{"compound": "short-circuited TiN(111)/Pca2_1-Hf₀.₅Zr₀.₅O₂(001)/TiN(111) heterostructure with each electrode terminated by its Ti plane", "system": "8 cation planes thick, ordered alloy, rock-salt TiN strained to fit the film, abrupt single-domain model, polarization counted from cubic fluorite, with Y in place of all the outermost cations and 1/2 O removed for each outermost cation at its top interface, polarized toward the top interface, planes counted from the interface that the polarization points away from", "method": "r²SCAN+rVV10", "remark": "not checked against measurements", "out-of-plane polar cation–anion displacement in cation layer 2 [Å]": 0.26, "out-of-plane polar cation–anion displacement in cation layer 3 [Å]": 0.27, "out-of-plane polar cation–anion displacement in cation layer 4 [Å]": 0.27, "out-of-plane polar cation–anion displacement in cation layer 5 [Å]": 0.27, "out-of-plane polar cation–anion displacement in cation layer 6 [Å]": 0.26, "out-of-plane polar cation–anion displacement in cation layer 7 [Å]": 0.25}